Computed values

formula, symmetry, system, method, result
ZrTaMoSi6, "P2, #3", -, BLYP, ΔE_f -0.15 eV/atom
ordered Ti0.25Zr0.75S0.25Se1.75, "P3m1, #156", "under biaxial strain of +1% in the (0001) plane, other dimensions fixed", HSE06+D3, calculated energy gap 0.83 eV
Na3TaSe3S, Cm, -, r²SCAN, cell volume per atom 31.0 Å³/atom
Ba2SrSnO, "P4/mmm, #123", -, PBEsol, cell volume per atom 29.8 Å³/atom